First-principles data

1. KPb2 (space group P63/mmc), r2SCAN structure: r²SCAN + spin-orbit coupling a-axis ρ₀λ figure of merit in the constant-mean-free-path approximation 28.2 ×10⁻¹⁶ Ω m², resistivity–mean free path product for transport along c, constant-λ approximation 25.8 ×10⁻¹⁶ Ω m², resistivity times electron mean free path (same λ for all states, from the directional mean of the conductivity) 27.4 ×10⁻¹⁶ Ω m²
2. a-InGaZnO4 (cooling rate 3 K/ps), Ga atom (bonded to 4 O; 2.94 Å from the defect) at an O vacancy (charge +2; the missing O was bonded to 2 In and 1 Zn; nearest metals In at 2.2 Å, Zn at 2.5 Å, Ga at 2.9 Å, In at 3.4 Å and Zn at 3.5 Å): r²SCAN (remark: such values missed their lab check; a learned potential made the glass) nuclear quadrupole coupling constant C_Q of ⁷¹Ga -14.5 MHz, quadrupolar asymmetry parameter η_Q 0.85